DFT results

Tl2ZnF4 in I4/mmm, No. 139 by optB86b-vdW → computed band gap 3.6 eV